Within r²SCAN, Y4Mg3In (R-3m) is found to have a resistivity ρ_a at room temperature of 48 uOhm cm and an electrical resistivity along the c axis at room temperature of 48 uOhm cm. Within r²SCAN, the hafnium sulfide Hf₂S (P-3m1) is found to have a resistivity ρ_a at room temperature of 30 uOhm cm and an electrical resistivity along the c axis at room temperature of 15 uOhm cm. the niobium ruthenium boride Nb₃Ru₅B₂ (P4/mbm) was studied in r²SCAN, where its resistivity ρ_a at room temperature equals 140 uOhm cm and its electrical resistivity along the c axis at room temperature equals 64 uOhm cm. Within r²SCAN, the indium tin antimonide InSnSb (P3m1) is found to have a resistivity ρ_a at room temperature of 21 uOhm cm and an electrical resistivity along the c axis at room temperature of 18 uOhm cm. Within r²SCAN, intermetallic Mg₂Ni₃Ga (R-3m) is found to have a resistivity ρ_a at room temperature of 17 uOhm cm and an electrical resistivity along the c axis at room temperature of 6.8 uOhm cm. Within PBEsol + spin-orbit coupling, intermetallic Ni₃In₂Sn (P6/mmm) is found to have a resistivity ρ_a at room temperature of 20 uOhm cm and an electrical resistivity along the c axis at room temperature of 4.9 uOhm cm. YIr3B2 (P6/mmm) was studied in PBEsol + spin-orbit coupling, where its resistivity ρ_a at room temperature equals 97 uOhm cm and its electrical resistivity along the c axis at room temperature equals 26 uOhm cm. Within GGA-PBEsol, the calcium nickel arsenide Ca₂Ni₁₂As₇ (P-6) is found to have a resistivity ρ_a at room temperature of 160 uOhm cm and an electrical resistivity along the c axis at room temperature of 45 uOhm cm. Within PBEsol + spin-orbit coupling, intermetallic ThHg₂ (P6₃/mmc) is found to have a resistivity ρ_a at room temperature of 64 uOhm cm and an electrical resistivity along the c axis at room temperature of 110 uOhm cm. Within r²SCAN, beta-MoB is found to have a resistivity ρ_a at room temperature of 16 uOhm cm, a 300 K resistivity in the b direction of 12 uOhm cm and an electrical resistivity along the c axis at room temperature of 11 uOhm cm. Experimentally, it has a resistivity of 25 μΩ cm (β, 298 K) and a resistivity of 25 μΩ cm (β, rhombic). the calcium nickel arsenide CaNi₂As₂ (I4/mmm) was studied in r²SCAN, where its resistivity ρ_a at room temperature equals 33 uOhm cm and its electrical resistivity along the c axis at room temperature equals 17 uOhm cm. Within PBEsol + spin-orbit coupling, La2IrAu3Ge4 (P4mm) is found to have a resistivity ρ_a at room temperature of 26 uOhm cm and an electrical resistivity along the c axis at room temperature of 54 uOhm cm.